| formula | symmetry | case | functional | E_vac − E_F [eV] |
|---|---|---|---|---|
| Zn₃Mo(0001) slab | P6₃/mmc, hexagonal | 15.5 Å film | HSE06 | 4.5 |